Crystal & Case & Method & Remark & Infrared intensity (per cell, field normal to the surface) [km/mol] \\
\hline
a-InGaZnO4 surface at a coverage of 6.9 OH/nm² & band of the Hf-O stretch of O bonded to Hf and In (mixed with the In-O stretch of O bonded to Hf and In; one mode per cell) at the reacting site after the step O-H* + O-HfCl3* → (O)2HfCl2* + HCl (earlier: HfCl4 binds at O-H and loses Cl as HCl), 1.2 nm² cell & r2SCAN+rVV10 & not checked against measurements; one small patch, and a learned potential made the glass; the product may have lower forms & 130 \\